* bare (100)-oriented silicon surface with asymmetric dimers in a primitive (2×2) pattern, N atom (in C2H6N; bonded to 2 C, and to Si of the surface) of reacted Sn(NMe2)4 (split into C6H18N3Sn (on Si) and C2H6N (on Si)), coverage 0.85 per nm²: r2SCAN ΔSCF on r2SCAN+rVV10 geometries (remark: not checked against measurements; other products may be lower) ΔE_B(N 1s) vs. gas-phase Sn[N(CH3)2]4 (N bonded to 2 C and Sn) 0.12 eV, initial-state N 1s binding-energy shift vs. N bound to 2 C and Sn in gas-phase TDMASn 1.54 eV, final-state (screening) part of the N 1s shift (relative to N bonded to 2 C and Sn in gaseous Sn(NMe2)4) -1.42 eV
* wurtzite gallium nitride [P63mc], interstitial hydrogen next to silicon replacing gallium, charge 0, atom: N with 1 Si at 1.82 Å and 3 Ga at 1.95 to 2.02 Å, 1.8 Å from the defect: PBEsol ΔSCF on r2SCAN geometries (remark: such values missed their lab check) N 1s BE shift vs. pristine crystal 0.06 eV
* adsorbate-free Mo(110), N atom (in C8H24N4Ta; bonded to 2 C and Ta, and to Mo of the surface; N-C 1.45 to 1.47 Å, N-Ta 2.35 Å, N-surface Mo 2.19 Å) of reacted Ta(NMe2)5 (split into C8H24N4Ta (on Mo) and C2H6N (on Mo)), coverage 0.89 per nm²: r2SCAN ΔSCF on r2SCAN+rVV10 geometries (remark: not checked against measurements; other products may be lower) N 1s XPS chemical shift vs. the mean for inequivalent N atoms bonded to 2 C and Ta in gas-phase Ta[N(CH3)2]5 (adsorbate-free surface work function added) 0.39 eV, initial-state part of the N 1s shift (relative to N bonded to 2 C and Ta in gaseous Ta(NMe2)5, the mean over its unlike such atoms, after adding the adsorbate-free surface's work function) 2.47 eV, final-state (screening) part of the N 1s shift (relative to N bonded to 2 C and Ta in gaseous Ta(NMe2)5, the mean over its unlike such atoms, after adding the adsorbate-free surface's work function) -2.08 eV
* InGaZnO4 (amorphous, bare surface), N atom (in H8NSi3; bonded to 3 Si, and to Zn of the surface) of reacted trisilylamine (split into H8NSi3 (on O and Zn) and H (on Ga)), coverage 0.86 per nm²: r2SCAN ΔSCF on r2SCAN+rVV10 geometries (remark: not checked against measurements; one small patch, and a learned potential made the glass; other products may be lower) N 1s CLS relative to N coordinated to 3 Si in an isolated SiH3(NSi2H6) molecule 0.75 eV, ΔBE_initial(N 1s) vs. N bonded to 3 Si in SiH3(NSi2H6)(g) 2.18 eV, N 1s BE shift due to final-state effects, referenced to N with 3 bonded Si neighbors in SiH3(NSi2H6) vapor -1.43 eV
* beta-silicon nitride [P63/m], phosphorus replacing silicon next to carbon replacing silicon, charge +1, atom: N with 1 P at 1.55 Å and 1 Si at 1.67 Å, 1.5 Å from the defect: HSE06 ΔSCF on r2SCAN geometries (remark: such values missed their lab check) N 1s BE shift referenced to the same crystallographic site in the pristine host -0.73 eV, N 1s XPS chemical shift vs. the mean of all nitrogen sites in the defect-free crystal -1.03 eV
* amorphous HfO2 with 6.7 OH groups/nm², N atom (bonded to 2 C and Hf; accepting an H bond from O) of intact adsorbed Hf(NMe2)4, coverage 0.84 per nm²: HSE06 ΔSCF on r2SCAN+rVV10 geometries (remark: not checked against measurements; one small patch, and a learned potential made the glass; at best metastable, as a reacted form is lower; a bond of the surface opens) N 1s XPS peak shift in binding energy, with N bonded to 2 C and one Hf in vapor-phase Hf(NMe2)4 set to zero -0.24 eV
* amorphous HfO2 between TiN(001) electrodes with 5.2 more O per nm², N atom (bonded to 4 Ti at 1.98 to 2.07 Å; 2.2 Å from the defect's centre; in the electrode's outer plane) at a Ti vacancy (in the electrode's outer plane) in a stack: PBEsol ΔSCF on r2SCAN geometries (remark: atoms' shifts narrowly missed their lab check; one small model of the interface; the stack has a lower, rebuilt form; atoms move off their sites) ΔBE (N 1s, same atom, with defect minus without) -0.52 eV, N 1s ΔBE, initial-state part (with defect minus without, same atom) -0.62 eV, N 1s ΔBE, final-state part (with defect minus without, same atom) 0.10 eV
* sinoite (disilicon dinitride oxide), interstitial hydrogen next to fluorine replacing oxygen, charge -2, atom: N with 3 Si at 1.69 to 1.90 Å, 2.4 Å from the defect: PBEsol ΔSCF on r2SCAN geometries (remark: such values missed their lab check) N 1s BE shift vs. pristine crystal -2.26 eV
* α-cristobalite SiO2(101) with 4.9 single silanols per nm², N atom (in C9H17HfN2O3; bonded to 2 C and Hf; accepting an H bond from O; one of 2 alike) of the adsorbed product of the step O-Hf(C5H5)(NMe2)2* + O3 → O-Hf(NMe2)2(C5H5O3)* (earlier: HfCp(NMe2)3 binds at O-H and loses NMe2 as HNMe2), coverage 0.61 per nm²: r2SCAN ΔSCF on r2SCAN+rVV10 geometries (remark: not checked against measurements; the product may have lower forms) ΔBE(N 1s) vs. N bonded to 2 C and 1 Hf in HfCp(NMe2)3(g) 0.50 eV, initial-state contribution to the N 1s core-level shift relative to N bonded to 2 C and Hf in gas-phase HfCp(NMe2)3 1.01 eV, final-state term of ΔE_B(N 1s) relative to N bonded to 2 C and Hf in gaseous Hf(C5H5)(NMe2)3 -0.51 eV
* bare Al(111), N atom (in C2H6N; bonded to 2 C, and to Al of the surface) of the adsorbed product of the step SiMe3(NMe2) → SiMe3* + NMe2*, coverage 0.91 per nm²: r2SCAN ΔSCF on r2SCAN+rVV10 geometries (remark: not checked against measurements; the product may have lower forms) N 1s core-level shift vs. N bound to 2 C and Si in gas-phase DMATMS after adding the work function of the adsorbate-free surface -2.25 eV, initial-state contribution to the N 1s core-level shift relative to N bonded to 2 C and Si in gas-phase SiMe3(NMe2), with the work function of the adsorbate-free surface added 0.47 eV, final-state term of ΔE_B(N 1s) relative to N bonded to 2 C and Si in gaseous (CH3)3SiN(CH3)2 (adsorbate-free work function φ added to the surface E_B) -2.72 eV
* Si3N4 on polar GaN surfaces, N atom (bonded to 2 Si at 1.74 to 1.75 Å and 1 Ga at 1.92 Å; 3.0 Å from the defect's centre; 1.1 Å into the amorphous Si3N4 from the interface at the Ga face (0001) of GaN) at an N vacancy (charge 0; spin moment 1 μB; 1.4 Å into the GaN from the interface at the Ga face (0001) of GaN) in a stack: HSE06 ΔSCF (remark: atoms' shifts narrowly missed their lab check; one small model of the interface; the mean of any spin-split line) ΔBE (N 1s, same atom, with defect minus without) -0.07 eV
* commensurately strained Al0.25Ga0.75N on (0001) GaN, N atom (bonded to 1 Al at 1.91 Å and 3 Ga at 1.95 Å; 5.1 Å from the defect's centre; 4.2 Å into the Al0.25Ga0.75N from the interface at the N face (000-1) of GaN) at an N vacancy (charge +1; 0.9 Å into the GaN from the interface at the N face (000-1) of GaN) in a stack: r2SCAN ΔSCF on HSE06 geometries (remark: atoms' shifts narrowly missed their lab check; one small model of the interface; the alloy is an ordered stand-in; includes this model's interface dipole) N 1s XPS chemical shift relative to the average binding energy inside defect-free GaN 0.24 eV
* bare TiN(100), N atom (bonded to N and 5 Ti of the surface) of adsorbed atomic N, coverage 0.86 per nm²: PBEsol ΔSCF on r2SCAN+rVV10 geometries (remark: not checked against measurements; a bond of the surface opens) ΔBE(N 1s) vs. N bonded to 3 H in gas-phase NH3, after adding the work function Φ of the adsorbate-free surface -4.06 eV
* Cu2O [Pn-3m], N on O's site next to a vacancy of O, charge -1, atom: N with 4 Cu at 1.81 Å, part of the defect: PBEsol ΔSCF on r2SCAN geometries (remark: such values missed their lab check; less sure, as charge may have moved towards the hole) N 1s core-level shift with respect to N_O in the -1 charge state 0.09 eV
* Ru(0001) fully covered with fcc-site H, N atom (bonded to H, 2 C and Zr) of intact adsorbed Zr(NMe2)4, coverage 0.99 per nm²: RPBE ΔSCF on r2SCAN+rVV10 geometries (remark: not checked against measurements; partly dissociated, with a bond stretched by over 18%; a bond of the surface opens) N 1s core-level shift (CLS) referenced to N bonded to 2 C and Zr in a free Zr(NMe2)4 molecule, with the adsorbate-free substrate's work function added 1.26 eV
* Ir(111)-(2×2) with 0.25 ML of O in fcc sites, N atom (bonded to 2 C and Zr; N-C 1.37 to 1.45 Å, N-Zr 2.15 Å; one of 2 alike) of intact adsorbed ZrCp(NMe2)3, coverage 0.98 per nm²: r2SCAN ΔSCF on r2SCAN+rVV10 geometries (remark: not checked against measurements) N 1s core-electron binding energy shift ΔCEBE relative to N with 2 C and Zr as bonded neighbours in ZrCp(NMe2)3 vapour, after adding the work function of the surface without the adsorbate 0.14 eV, initial-state part of the N 1s shift (relative to N bonded to 2 C and Zr in gaseous ZrCp(NMe2)3, after adding the adsorbate-free surface's work function) 2.43 eV, final-state (screening) part of the N 1s shift (relative to N bonded to 2 C and Zr in gaseous ZrCp(NMe2)3, after adding the adsorbate-free surface's work function) -2.29 eV
* pristine C54 TiSi2(001), N atom (in C8H24N4Ta; bonded to 2 C and Ta, and to Ti of the surface; one of 2 alike) of reacted Ta(NMe2)5 (split into C8H24N4Ta (on Si and Ti) and C2H6N (on Ti)), coverage 0.64 per nm²: RPBE ΔSCF on r2SCAN+rVV10 geometries (remark: not checked against measurements; the thin slab distorts; the surface is metastable, as it has a lower form; other products may be lower) N 1s XPS chemical shift vs. the mean for inequivalent N atoms bonded to 2 C and Ta in gas-phase Ta[N(CH3)2]5 (adsorbate-free surface work function added) -0.88 eV
* bare (100)-oriented germanium surface with asymmetric dimers in a primitive (2×2) pattern, N atom (bonded to 2 H and C, and to Ge of the surface) of intact adsorbed aniline, coverage 0.78 per nm²: r2SCAN ΔSCF on r2SCAN+rVV10 geometries (remark: not checked against measurements) ΔBE(N 1s) vs. N bonded to 2 H and C in C6H5NH2(g) 0.61 eV, initial-state part of the N 1s shift (relative to N bonded to 2 H and C in gaseous aniline) 2.93 eV, final-state (screening) part of the N 1s shift (relative to N bonded to 2 H and C in gaseous aniline) -2.32 eV
* Al2O3 on GaN(0001), N atom (bonded to 1 Al at 1.83 Å and 3 Ga at 1.93 to 1.96 Å; 1.1 Å into the GaN from the interface at the N face (000-1) of GaN) in a stack: r2SCAN ΔSCF on HSE06 geometries (remark: atoms' shifts narrowly missed their lab check; one small model of the interface; the glass has partly ordered) N 1s core-level shift with respect to the mean binding energy in the GaN interior -0.04 eV
* hydroxylated wurtzite ZnO(0001) (5.6 bridging OH/nm²), N atom (in C6H18N3Zr; bonded to 2 C and Zr) of the adsorbed product of the step O-H* + Zr(NMe2)4 → O-Zr(NMe2)3* + HNMe2, coverage 0.92 per nm²: HSE06 ΔSCF on r2SCAN+rVV10 geometries (remark: not checked against measurements; the slab has an unscreened polarization field; the product may have lower forms) N 1s BE shift vs. N bonded to 2 C and Zr in TDMAZ vapor -1.86 eV
* amorphous Al2O3 with 7.2 OH groups/nm², N atom (bonded to 2 H and C, and to Al of the surface) of intact adsorbed aniline, coverage 0.90 per nm²: HSE06 ΔSCF on r2SCAN+rVV10 geometries (remark: not checked against measurements; one small patch, and a learned potential made the glass; the surface is metastable, as it has a lower form) ΔBE(N 1s) vs. N bonded to 2 H and C in C6H5NH2(g) 0.94 eV
* TiN(111)–orthorhombic Hf0.5Zr0.5O2–TiN(111) sandwich structure with its oxygen content raised by 5.6 atoms/nm², N atom (bonded to 1 Al at 2.04 Å and 5 Ti at 2.07 to 2.23 Å; bonded to the added Al; 1.0 Å into the electrode from the electrode's outer plane that the polarization points towards) at Al on Ti's site (in the electrode's outer plane that the polarization points towards) in a stack: LAK ΔSCF on r2SCAN geometries (remark: atoms' shifts narrowly missed their lab check; one small model of the interface; the oxide has a head-to-head domain wall) ΔBE (N 1s, same atom, with defect minus without) -0.24 eV
* wurtzite aluminum nitride [P63mc], interstitial hydrogen, charge -1, atom: N with 4 Al at 1.84 to 1.91 Å, 2.3 Å from the defect: PBEsol ΔSCF on r2SCAN geometries (remark: such values missed their lab check) N 1s BE shift vs. pristine crystal -0.88 eV
* Si3N4 on the polar faces of Al0.25Ga0.75N, N atom (bonded to 3 Si at 1.73 to 1.80 Å; 1.8 Å from the defect's centre; 1.7 Å into the amorphous Si3N4 from the interface at the N face (000-1) of Al0.25Ga0.75N) at a Si dangling bond (backed by three N) (charge +1; 0.6 Å into the amorphous Si3N4 from the interface at the N face (000-1) of Al0.25Ga0.75N) in a stack: HSE06 ΔSCF (remark: atoms' shifts narrowly missed their lab check; one small model of the interface; includes this model's interface dipole) N 1s XPS chemical shift relative to the average binding energy inside defect-free Al0.25Ga0.75N 1.12 eV